Formula	Space group	Functional	V/N [A^3/atom]
ZrRuCoGa	F-43m	HISS	14.2